Computed values

| Formula | Symmetry | Method | Formation energy [eV/atom] |
|---|---|---|---|
| Cu2CdTiTe4 | #111 | r²SCAN+rVV10 | -0.47 |